First-principles data

PBEsol predicts that Se1 Zn1 (space group P63mc) (on the lattice of ZnS) has a bulk elastic modulus of 123 GPa. Experimentally, unstrained Se1 Zn1 (zincblende, F-43m) has a bulk modulus of 62 GPa (ultrasonic).
MACE-MPA-0 (machine-learned potential) gives Cr1 Hf1 N2 (space group P4/mmm) a bulk elastic modulus of 223 GPa.
MACE-MPA-0 (machine-learned potential) predicts that C1 Ge3 O8 (space group C2) has a bulk elastic modulus of 35 GPa.
PBEsol gives B1 AlP a bulk elastic modulus of 109 GPa. In experiments on AlP (F-43m), the bulk modulus is 95 GPa.
LDA predicts that Mo1 Pt1 Si1 (space group F-43m) has a bulk elastic modulus of 215 GPa.
PBE gives Cu1 O2 Pb1 (space group P4/mmm) a bulk elastic modulus of 109 GPa.
LDA predicts that Hg1 Se2 Sn1 (space group R-3m) has a bulk elastic modulus of 67 GPa.
rigid-ion Morse (force field) predicts that Mg1 O7 Zn6 (space group Imm2) has a bulk elastic modulus of 147 GPa.
PET-OMat-S+D3(BJ) (machine-learned potential) predicts that Ni1 O2 (space group Fd-3m) has a bulk elastic modulus of 94 GPa.
PET-MAD-S 1.6 (machine-learned potential) gives Al1 Ga3 N2 P2 (space group Cm) a bulk elastic modulus of 112 GPa.
PET-OMat-S (machine-learned potential) predicts that As1 B1 Ga1 Sb1 (space group R3m) has a bulk elastic modulus of 74 GPa.
PBE predicts that L12 Ag3In has a bulk elastic modulus of 80 GPa.
PET-OMat-S (machine-learned potential) predicts that Cr1 O6 W1 (space group P4/mmm) has a bulk elastic modulus of 141 GPa.
PET-OMAD-S (machine-learned potential) predicts that Mo1 O6 W1 (space group P21) has a bulk elastic modulus of 64 GPa.
MACE-MPA-0 (machine-learned potential) predicts that Ru1 Ta1 W1 (space group Amm2) has a bulk elastic modulus of 266 GPa.
PET-OMat-S (machine-learned potential) predicts that In4AlP3Sb2 (space group R3m) has a bulk elastic modulus of 49 GPa.
PET-OMat-S+D3(BJ) (machine-learned potential) predicts that Cu2ZnGeSe4 (space group I-4) has a bulk elastic modulus of 66 GPa.
SevenNet-0 (machine-learned potential) gives Ge2 Hf1 O6 Zr1 (space group P4/mmm) a bulk elastic modulus of 169 GPa.
MACE-MPA-0 (machine-learned potential) gives B4 Co1 Fe3 (space group Imm2) a bulk elastic modulus of 253 GPa.
MACE-MPA-0 (machine-learned potential) gives In4Ga4Sb3As5 (space group P3m1) a bulk elastic modulus of 49 GPa.
PBE+D4 predicts that Al3PAsSb (space group Cm) has a bulk elastic modulus of 70 GPa.
PET-OMat-S (machine-learned potential) predicts that La1 Rh1 Sn3 (space group I4mm) has a bulk elastic modulus of 74 GPa.
r2SCAN gives zincblende GaP a bulk elastic modulus of 88 GPa. In the lab, GaP (F-43m) shows a bulk modulus of 88.2 GPa (zincblende, ultrasonic).
r2SCAN gives β-La a bulk elastic modulus of 22 GPa. As measured, La (Fm-3m) has a bulk modulus of 23.1 GPa (fcc).